Simulation summary

[DFT (r2SCAN)] Al1 Ca2 Sr1 (space group P4/mmm): bulk modulus K = 22 GPa
[DFT (r2SCAN)] Au8 Ga2 Mg1 (space group P-1): bulk modulus K = 120 GPa